First-principles data

r2SCAN run on Li2HgCl4 (space group Fd-3m, no. 227) finished: net magnetic moment μ = 0.00 μ_B/atom
HSE06 run on Mg3MoN4 (space group I-43m, no. 217) finished: net magnetic moment μ = 0.00 μ_B/atom
r2SCAN run on Cd2CoTeO6 (space group P21/c, no. 14) finished: net magnetic moment μ = 0.00 μ_B/atom
r2SCAN run on Ca2Mg3ZnAs2P2 (space group Pm) finished: net magnetic moment μ = 0.00 μ_B/atom